Simulation summary

| Compound | Symmetry | Theory | Energy offset between the first and second valence bands [eV] |
|---|---|---|---|
| Ba$_{3}$AgF$_{7}$ | Cmcm, #63 | r2SCAN | 0.27 |
| Ba$_{2}$GeTe$_{2}$F$_{2}$ | P-4m2, #115 | r2SCAN+rVV10 | 1.04 |
| Ac3ScP2N6 | P-3m1 | r2SCAN | 0.49 |
| Cs3Rb3MgCl8 | R-3m | r2SCAN+rVV10 | 0.00 |